Computed values

[DFT-r2SCAN] strontium platinum aluminum arsenide (Sr2Pt7AlAs3) (space group I-4m2): enthalpy of formation = -0.85 eV per atom
[r²SCAN+rVV10] Ag2TcCl4F2 (space group C2/m): enthalpy of formation = -1.19 eV per atom
[DFT-r2SCAN] strontium calcium tungsten nitride (Sr2CaWN4) (space group Pmn21): enthalpy of formation = -1.16 eV per atom
[DFT-r2SCAN] YPd6Sb4 (space group P-6m2): enthalpy of formation = -0.58 eV per atom
[r²SCAN+rVV10] strontium uranium nitride (Sr4UN4) (space group C2/m): enthalpy of formation = -1.17 eV per atom
[r²SCAN+U] cesium cobalt plutonium chloride (CsCoPuCl6) (space group C2): enthalpy of formation = -1.95 eV per atom
[DFT-r2SCAN] titanium rhodium germanide (Ti5Rh6Ge) (space group P2/m): enthalpy of formation = -0.82 eV per atom
[DFT-r2SCAN] Na2HgF6 (space group Pnnm): enthalpy of formation = -1.91 eV per atom
[r²SCAN+rVV10] lanthanum gallium phosphide (La3GaP) (space group C2/m): enthalpy of formation = -0.94 eV per atom
[DFT-r2SCAN] CaMnOS (space group P63mc): enthalpy of formation = -2.19 eV per atom
[DFT-r2SCAN] Rb3K(TeO3)2 (space group P-3m1): enthalpy of formation = -1.62 eV per atom
[r²SCAN+rVV10] HgGa2Br6 (space group C2/c): enthalpy of formation = -0.76 eV per atom